DFT results

ZrO2 (polar orthorhombic, No. 29) doped with Y and Mo on 12.5% and 6.25% of the cation sites respectively, 0 GPa, one Zr26Y4Mo2O64 quasirandom supercell, lowest of the unconstrained ferroelectric switching paths found, 32 formula units
functional: HSE06 on r²SCAN+rVV10 geometries
remark: not checked against measurements; the path passes a structure below both polar states; its saddle is one of uniform reversal
switching barrier: 4.3 meV per formula unit

anatase TiO2 [I41/amd], Ba on Ti's site, with the pure elements as reservoirs
functional: rev-vdW-DF2 with HSE06 band edges
remark: not converged with the cell's size; not checked against measurements
formation energy with Fermi level in mid gap: 7.26 eV
most stable charge with Fermi level in mid gap: 0.00 e

the reaction Ti(N(CH3)2)* → Ti(CH3NCH2)* + H* on Al-terminated Al3Ti(110)
functional: r²SCAN+rVV10//rev-vdW-DF2
remark: this method puts whole depositions too far uphill; the program warned about an electronic state
reaction energy (each species adsorbed separately): 0.14 eV

diamond cubic Si, cobalt-carbon pair (Co(i)–C(Si)), charge 0, spin 1/2, about C2v symmetry, nucleus: Si with 4 Si at 2.35 to 2.40 Å and 1 Co at 2.50 Å, 2.5 Å from the atom with the most spin
functional: r²SCAN on HSE06 geometries
remark: the isotropic part lacks core polarization
isotropic ²⁹Si hyperfine coupling a: -1.68 MHz
axial ²⁹Si hyperfine coupling b (A∥ = a + 2b): 1.33 MHz

the transition state for diffusion of H into the Si-terminated NiSi2(111) surface, 2.0 H atoms/nm², between its most stable site up to 2.58 Å deep and that 2.58 to 5.16 Å deep
functional: rev-vdW-DF2
largest displacement of a host atom: 0.12 Å
strain energy of the host lattice: 0.09 eV

WSi2 [I4/mmm], antisite disorder, long-range order parameter 0.76, where 1 is ordered and 0 random
functional: DFT-PBEsol
density of states at the Fermi level: 0.30 states/(eV atom)
energy above the perfect crystal: 0.286 eV/atom

amorphous InGaZnO4 of low density (5.53 g/cm³), Zn atom (bonded to 4 O; 3.21 Å from the defect) at an O vacancy (charge +2; the missing O was bonded to 1 In, 1 Ga and 2 Zn; nearest metals Ga at 2.4 Å, In at 2.5 Å, Zn at 2.5 Å, Zn at 2.8 Å and Ga at 3.2 Å)
functional: DFT-r2SCAN
remark: not checked against measurements; a learned potential made the glass; without the cell's charged background, about 0.2 eV higher per unit of positive charge; with the core hole its sign may differ
initial-state Zn 1s binding-energy shift (relative to its element's mean in the defect-free film): 0.24 eV
initial-state Zn 1s binding-energy shift (relative to the same atom without the defect): 0.19 eV

bcc Mo Σ17 (1 -5 5)/(-7 -1 1) asymmetric grain boundary (61.9°) with interstitial O, site ranked 38 of 60 by stability with a machine-learned interatomic potential (1 = most stable), 0.71 solute atoms/nm²
functional: PBEsol + Landauer transport
remark: the same calculation in r2SCAN missed its lab check on pure metals' clean boundaries; may depend on the cell's size
specific resistance added to the clean boundary's: 0.037 fΩ m²
specific resistance: 0.936 fΩ m²
mean electron reflection probability (incident from the (1 -5 5) grain): 52.6 %
mean electron reflection probability (incident from the (-7 -1 1) grain): 55.0 %
Landauer conductance per area: 0.5746 ×10¹⁵ S/m²